Formula & Space group & Theory & Total magnetic moment per atom [Bohr magnetons per atom] \\
\hline
lithium manganese bromide Li2MnBr4 & Cmmm & DFT (PBEsol) & 0.71 \\